Computed values

NiIr$_2$Se$_4$ (C2/m, no. 12); DFT-LDA; electronic density of states near the Fermi level (within about 0.2 eV) 0.751 states/eV per atom
MgPt$_2$Ga (Fm-3m, no. 225); LAK; electronic density of states near the Fermi level (within about 0.2 eV) 0.410 states/eV per atom; average electron speed at the Fermi level 8.499 10⁵ m/s